Computed values

Calculations on gaseous CFCl2I (name: dichlorofluoroiodomethane) with B2GP-PLYP-D3(BJ)//ωB97X-D3(BJ) yield a vertical ionization potential of 9.97 eV and an adiabatic ionization energy of 9.87 eV.